* B2 rhodium aluminide: r2SCAN density of states N(E) averaged over approximately E_F ± 0.2 eV 0.241 states/eV per atom, Fermi velocity averaged over the Fermi surface 6.108 10⁵ m/s, ħω_p (directional average) 4.974 eV, direction-averaged resistivity scaling figure of merit (ρ_0λ) 17.42 10⁻¹⁶ Ω m²
* Al3Ag (space group P4/mmm, tetragonal): rSCAN density of states N(E) averaged over approximately E_F ± 0.2 eV 0.327 states/eV per atom
* Ti2Cd (space group I4/mmm), +0.8% biaxial strain in the (001) plane: PW91 density of states N(E) averaged over approximately E_F ± 0.2 eV 0.668 states/eV per atom, Fermi velocity averaged over the Fermi surface 2.759 10⁵ m/s
* fcc elemental lithium: rVV10 density of states N(E) averaged over approximately E_F ± 0.2 eV 0.494 states/eV per atom, Fermi velocity averaged over the Fermi surface 7.909 10⁵ m/s, Hill-averaged shear modulus G_H 5.89 GPa, polycrystalline Young's modulus (Hill) 15.58 GPa, C11 17.09 GPa, C12 13.30 GPa [measured: Li (Im-3m): shear modulus 4.24 GPa; Li (bcc, Im-3m): Young's modulus 11.5 GPa]
* TiAgIr2 (space group P4/mmm): LDA density of states N(E) averaged over approximately E_F ± 0.2 eV 0.763 states/eV per atom, Fermi velocity averaged over the Fermi surface 3.179 10⁵ m/s
* AlB2-type yttrium diboride (space group P6/mmm, hexagonal), under an applied pressure of 3 GPa: LDA density of states N(E) averaged over approximately E_F ± 0.2 eV 0.333 states/eV per atom, Fermi velocity averaged over the Fermi surface 5.914 10⁵ m/s
* antiperovskite Ca3GeN: PBEsol density of states N(E) averaged over approximately E_F ± 0.2 eV 0.745 states/eV per atom, ħω_p (directional average) 2.862 eV, direction-averaged resistivity scaling figure of merit (ρ_0λ) 18.67 10⁻¹⁶ Ω m²
* AlWN2 (space group P3m1, trigonal): r²SCAN+rVV10+SOC density of states N(E) averaged over approximately E_F ± 0.2 eV 0.636 states/eV per atom, Fermi velocity averaged over the Fermi surface 2.382 10⁵ m/s